MACE-MPA-0 (machine-learned potential) gives AlAuOSe (Cmme) a lowest optical phonon at the zone centre (negative if imaginary) of -102.3 cm⁻¹.
rVV10 predicts that W2O3 (P63/mmc) has a computed band gap of 0.0 eV.
DFT (PBEsol) gives cubic trilithium bismuthide a highest zone-centre vibration of the computed cell of 371.6 cm⁻¹.
LDA (VWN) gives ordered WGe0.5Si1.5 (No. 123) a density of states within about 0.4 eV of the Fermi level of 0.172 states/eV per atom.